cubic yttrium oxide, Ga_Y center, site 8a at 0 0 0, in the growth that favours it most | r²SCAN with HSE06 band edges | defect formation energy ΔHD,q (q = +3, EF = EV): 0.01 eV | defect formation energy ΔHD,q (q = +1, EF = EV): 0.65 eV | defect formation energy ΔHD,q (q = 0, EF = EV): 1.56 eV | defect formation energy ΔHD,q (q = -1, EF = EV): 6.74 eV | defect formation energy ΔHD,q (q = -2, EF = EV): 10.93 eV
FeCo3 (space group P4/mmm), (100) surface, ending in FeCo over 2 Co | DFT (r2SCAN) | electron work function: 3.8 eV
NbPd2 (space group Immm), neutral V_Pd center, Pd-rich | DFT (r2SCAN) | defect formation enthalpy ΔHf: 2.3 eV
Ca3N2 (space group R-3c), (10-11) surface, ending in Ca over N, Ca and N | DFT (r2SCAN) | filled surface-state level above Ev: 0.17 eV | depth of empty surface states below the conduction band minimum: 0.17 eV | average surface stress (fxx + fyy)/2 (positive in tension): 0.7 N/m